1. Bi<sub>2</sub>GaZr<sub>3</sub>Ta<sub>2</sub>Hf (space group Amm2): MACE-MPA-0 (machine-learned potential) arithmetic mean of the Voigt and Reuss shear moduli 49.04 GPa, polycrystalline Young's modulus (Hill) 127.8 GPa, highest Gamma-point phonon wavenumber of the calculated cell 238.1 1/cm, mixing enthalpy with respect to P-62m Hf<sub>3</sub>Zr<sub>3</sub>GaBi<sub>2</sub> and P-62m Ta<sub>3</sub>Zr<sub>3</sub>GaBi<sub>2</sub> 3.819 meV/atom, ν<sub>H</sub> 0.303, polycrystalline longitudinal elastic wave velocity v<sub>l</sub> 3.918 km/s
2. YNaRbCsCl<sub>6</sub> (space group F-43m): DFT-LDA arithmetic mean of the Voigt and Reuss shear moduli 13.99 GPa, polycrystalline Young's modulus (Hill) 36.04 GPa, highest Gamma-point phonon wavenumber of the calculated cell 309.6 1/cm, ν<sub>H</sub> 0.288, polycrystalline longitudinal elastic wave velocity v<sub>l</sub> 3.799 km/s, v<sub>t</sub> (polycrystal) 2.073 km/s
3. Ga<sub>2</sub>SiTe (space group I-42d): PET-OMAD-S (machine-learned potential) arithmetic mean of the Voigt and Reuss shear moduli 26.63 GPa, polycrystalline Young's modulus (Hill) 68.14 GPa, elastic tensor component C<sub>11</sub> 75.44 GPa, elastic tensor component C<sub>12</sub> 38.91 GPa, elastic tensor component C<sub>13</sub> 39.29 GPa, elastic tensor component C<sub>33</sub> 76.97 GPa
4. intermetallic Y<sub>3</sub>RuNi<sub>2</sub> (space group P4/mmm): MACE-MPA-0 (machine-learned potential) arithmetic mean of the Voigt and Reuss shear moduli 37.41 GPa, polycrystalline Young's modulus (Hill) 98.15 GPa, elastic tensor component C<sub>11</sub> 157.7 GPa, elastic tensor component C<sub>12</sub> 50.75 GPa, elastic tensor component C<sub>13</sub> 53.44 GPa, elastic tensor component C<sub>33</sub> 151.8 GPa
5. lutetium copper oxide (LuCuO<sub>2</sub>) (space group R-3m): GGA-PBEsol arithmetic mean of the Voigt and Reuss shear moduli 37.89 GPa, polycrystalline Young's modulus (Hill) 103.9 GPa, elastic tensor component C<sub>11</sub> 197.0 GPa, elastic tensor component C<sub>12</sub> 68.11 GPa, elastic tensor component C<sub>13</sub> 103.1 GPa
6. Hf6AlAs2 (space group P-62m): SevenNet-l3i5 (machine-learned potential) arithmetic mean of the Voigt and Reuss shear moduli 33.04 GPa, polycrystalline Young's modulus (Hill) 90.82 GPa, elastic tensor component C<sub>11</sub> 158.9 GPa, elastic tensor component C<sub>12</sub> 103.4 GPa, elastic tensor component C<sub>13</sub> 107.2 GPa, elastic tensor component C<sub>33</sub> 135.9 GPa
7. InTi<sub>4</sub>C<sub>2</sub>P (space group P-6m2): PET-OMat-S (machine-learned potential) arithmetic mean of the Voigt and Reuss shear moduli 94.53 GPa, polycrystalline Young's modulus (Hill) 231.4 GPa, elastic tensor component C<sub>11</sub> 258.8 GPa, elastic tensor component C<sub>12</sub> 74.01 GPa, elastic tensor component C<sub>13</sub> 81.67 GPa, elastic tensor component C<sub>33</sub> 264.2 GPa
8. InAlCuAgTe<sub>4</sub> (space group I-4): PET-OMat-S (machine-learned potential) arithmetic mean of the Voigt and Reuss shear moduli 16.73 GPa, polycrystalline Young's modulus (Hill) 44.43 GPa, mixing enthalpy with respect to I-42m AgCuAl<sub>2</sub>Te<sub>4</sub> and I-42m AgCuIn<sub>2</sub>Te<sub>4</sub> -3.181 meV/atom, ν<sub>H</sub> 0.328, polycrystalline longitudinal elastic wave velocity v<sub>l</sub> 3.458 km/s, v<sub>t</sub> (polycrystal) 1.749 km/s